Task: estimate the HSE06 result for the point defect Mg_Ge in alpha-quartz germanium dioxide (P3121) (charge +2, spin 2, about C1 symmetry, nucleus: Ge with 4 O at 1.74 to 1.80 Å, 1.8 Å from the atom with the most spin) (remark: a lower, rearranged state exists; the ground state is unsure).
Answer: e²qQ/h of ⁷³Ge -15.3 MHz, electric field gradient asymmetry parameter 0.76, site spin magnetisation (Voronoi-cell integration) -0.007 electrons, s-orbital spin population in the atom's PAW sphere -0.007 electrons, p-projected spin magnetization within the atom's PAW sphere -0.013 electrons and d contribution to the site's PAW-sphere spin magnetisation 0.008 electrons